* polar orthorhombic HfO2 (space group Pca21), As incorporated on the Hf sublattice: r2SCAN with HSE06 band edges (remark: this method missed its lab check on levels) zero phonon line (electron capture at charge +1) 3.34 eV, relaxation energy (electron capture at charge +1) 2.10 eV, mean phonon energy (electron capture at charge +1) 55 meV, lower bound on the Huang Rhys factor (electron capture at charge +1) 38.4, classical barrier to nonradiative capture (electron capture at charge +1) 0.18 eV, emission width at 300 K (electron capture at charge +1) 0.90 eV
* 2-atom Ni cluster on a free-standing MoS2 monolayer with 1/16 of the top-layer S atoms removed, energetically best mounded or standing shape: r2SCAN+rVV10 shortest Ni-Ni distance within the cluster 2.18 Å, shortest distance to a surface S atom 2.16 Å, net Bader charge on the cluster 0.35 e, net Hirshfeld spin moment on the cluster 2.0 μB, adhesion energy against the free cluster frozen in this shape (positive if bound) 2.92 eV
* α-Al2O3, pair made of a vacancy on the O sublattice and F incorporated on the O sublattice, charge state -1: r2SCAN (remark: such values missed their lab check) initial-state O 1s binding-energy shift from the perfect crystal (one atom 2.2 Å from the defect's centre) -0.48 eV, initial-state O 1s binding-energy shift from the perfect crystal (one atom 2.5 Å from the defect's centre, the lower in value of 2 sorts there) -0.81 eV, initial-state O 1s binding-energy shift from the perfect crystal (one atom 2.5 Å from the defect's centre, the higher in value of 2 sorts there) -0.57 eV, initial-state O 1s binding-energy shift from the perfect crystal (one atom 2.9 Å from the defect's centre) -1.17 eV, initial-state O 1s binding-energy shift from the perfect crystal (one atom 3.0 Å from the defect's centre) -0.15 eV, initial-state O 1s binding-energy shift from the perfect crystal (one atom 3.2 Å from the defect's centre) -0.32 eV
* GaP, Au incorporated on the Ga sublattice, total magnetization (μB): 2 for q = 0, 1 for q = -1: HSE06 (remark: the spin is unsure; from an extrapolated curve; such barriers missed their lab check, and real ones can be far lower) classical capture barrier from the configuration-coordinate curves (hole capture at charge -1) 0.32 eV
* SiH3I(ads) on Si-terminated WSi2(112), tetragonal phase: rev-vdW-DF2 (remark: this method missed its lab check on binding energies) harmonic free energy of adsorption at 10 Pa (200 °C) 0.66 eV, harmonic free energy of adsorption at 10 Pa (300 °C) 0.89 eV, harmonic free energy of adsorption at 10 Pa (400 °C) 1.11 eV
* Si2Ti (space group Fddd), free-standing (001) slab, 1.07 nm thick,, a < b < c, 5 atomic layers thick: r2SCAN (remark: magnetic here, unlike the bulk, perhaps spuriously; functionals differ widely on its moments) largest atomic magnetic moment 0.32 μB, lowest atomic magnetic moment (negative if opposed to the largest) -0.06 μB, net sum of the atomic magnetic moments (per 15-atom cell) 0.56 μB
* aqueous [Ru(NH3)(OH)(H2O)4]⁺ ion, singlet state, octahedral geometry: B3LYP-D4/C-PCM with no outer waters highest harmonic wavenumber 3819 cm-1
* amorphous SiBCN with 8% H (modelled as Si28B24N54C8H10), one CO molecule, at one cell's bottleneck, in a ring of 8 Si, 3 B and 11 N atoms, centred 2 Å from the nearest atom of the undisturbed glass, closest contact O to H 2.20 Å: PBE0-D3(BJ) on r2SCAN+rVV10 geometries (remark: not checked against measurements; the glass is a bond-switching model; for the intact gas, which may also react with the glass) barrier to permeation (highest point of the easiest path through the glass, relative to the free gas) 0.92 eV
* D513 Ni2Al3(11-20) / 7.4 Cl atoms per nm² / D513 Ni2Al3(11-20) junction, bottom-to-top order, close-packed directions parallel: r2SCAN (remark: this method missed its lab check; an idealized interface; a lower structure may exist) work of separation (at the weakest cut) 0.84 J/m²
* Ge, pair made of H in an interstitial position and a lattice vacancy, defect charge -3, lattice constants taken from experiment: r2SCAN (remark: such values missed their lab check; one k-point can split like atoms by about 0.3 eV) initial-state Ge 2p binding-energy shift from the perfect crystal (one atom 2.1 Å from the defect's centre) -0.88 eV, initial-state Ge 2p binding-energy shift from the perfect crystal (one atom 2.2 Å from the defect's centre) -1.05 eV, initial-state Ge 2p binding-energy shift from the perfect crystal (mean over 2 atoms 2.3 Å from the defect's centre) -1.16 eV, initial-state Ge 2p binding-energy shift from the perfect crystal (mean over 3 atoms 3.6 Å from the defect's centre) -0.53 eV, initial-state Ge 2p binding-energy shift from the perfect crystal (mean over 6 atoms 3.9 Å from the defect's centre) -0.72 eV, initial-state Ge 2p binding-energy shift from the perfect crystal (one atom 4.3 Å from the defect's centre) -0.74 eV
* dissociative ionization of gaseous AsO by electron impact to give As + O⁺ + 2 e⁻: CCSD(T)//ωB97X-D3(BJ) (remark: not checked against measurements) thermochemical threshold energy at 0 K 18.33 eV
* periodic (110) heterostructure of alternating B1-phase MgO and BeO layers, 2 and 1 cation planes in turn, stress-free, space group P21/m, pseudocubic axes a ≤ b, single domain at 0 K and fixed strain: PBEsol (remark: not checked against measurements; r2SCAN+rVV10 misses the rise in permittivity seen in real (Be,Mg)O films) lowest principal static permittivity 7.83, middle principal static permittivity 8.64, highest principal static permittivity 11.7
* TeZn, Sn incorporated on the Te sublattice: DD-RSH-CAM distance from the Sn atom to its nearest neighbour, Zn (charge +2) 2.63 Å, displacement of the Sn atom from the lattice site (charge +2) 0.57 Å, distance from the Sn atom to its nearest neighbour, Zn (charge +1) 2.60 Å, displacement of the Sn atom from the lattice site (charge +1) 0.38 Å, distance from the Sn atom to its nearest neighbour, Zn (charge 0) 2.58 Å, displacement of the Sn atom from the lattice site (charge 0) 0.07 Å
* the first transition state in the aqueous cleavage of the Si-Ge bond of SiH(GeH3)2-GeH3 (a cluster model of SiGe) by water, 3 further explicit waters, in pure water, associative path; at this point: Si-O forms and 2 H transfers: B3LYP-D4/C-PCM Si-Ge distance (bond to the leaving group) 2.624 Å, magnitude of the imaginary frequency 375 cm-1, Si-O distance (forming bond) 1.869 Å, angle between the forming bond and the bond to the leaving group 175 degrees
* a free-standing (211) film of 4 cation layers cut from antipolar orthorhombic (Pbca) ZrO2, indexed on a 10.1 × 5.3 × 5.1 Å cell, bare: r2SCAN+rVV10 (remark: the same calculation in HSE06 missed its lab check; the k-mesh can miss a band edge) ionisation energy (from the bulk band edge, mean of both faces) 7.43 eV
* Tl-substituted InGaZnO4 (R3m, 11.1% of the Ga sublattice, 1.4×10²¹ cm⁻³), crystalline, separate Ga and Zn layers, periodic dopants (q = 0), undoped r2SCAN cell, w/o SOC: HSE06 on r2SCAN geometries (remark: not checked against measurements) shift of the valence band edge on doping (aligned at the host's cores) 0.027 eV, spectral weight kept by the valence band edge 95 %, share of the valence band edge on Tl 0.2 %, shift of the conduction band edge on doping (aligned at the host's cores) -0.172 eV, spectral weight kept by the conduction band edge 97 %, share of the conduction band edge on Tl 8.7 %